Computed values

Formula; Space group; Functional; Volume per atom [Å^3/atom]
MgW₃O₈; #12; r²SCAN+U; 11.4